Q: What does r2SCAN meta-GGA give for rubidium silver strontium fluoride (Rb3Ag2SrF9) (space group No. 12)?
A: The m*_DOS (electrons) is 6.3 mₑ, the Nc at room temperature is 4e+20 cm⁻³, the splitting between the lowest CB and the next like-spin CB is 0.00 eV, the hole effective mass mp* is 2.7 mₑ, the hole DOS effective mass is 4.5 mₑ and the Nv at room temperature is 2.4e+20 cm⁻³.

Q: What does r2SCAN+rVV10 give for C16H24MgN2O8 (space group No. 2)?
A: The m*_DOS (electrons) is 12 mₑ, the Nc at room temperature is 1.1e+21 cm⁻³, the splitting between the lowest and second-lowest conduction bands is 0.01 eV, the hole effective mass mp* is 35 mₑ, the hole DOS effective mass is 19 mₑ and the Nv at room temperature is 2.1e+21 cm⁻³.

Task: estimate the r2SCAN+rVV10 result for protactinium(V) chloride (PaCl5) (space group No. 15).
Answer: m*_DOS (electrons) 20 mₑ, Nc at room temperature 2.3e+21 cm⁻³, splitting between the lowest and second-lowest conduction bands 0.00 eV, hole effective mass mp* 4.6 mₑ, hole DOS effective mass 9.5 mₑ and Nv at room temperature 7.4e+20 cm⁻³

Task: estimate the r2SCAN meta-GGA result for BiMgPaO6 (space group P312).
Answer: m*_DOS (electrons) 2.1 mₑ, Nc at room temperature 7.8e+19 cm⁻³, splitting between the lowest and second-lowest conduction bands 1.20 eV, hole effective mass mp* 2.0 mₑ, hole DOS effective mass 7.5 mₑ and Nv at room temperature 5.1e+20 cm⁻³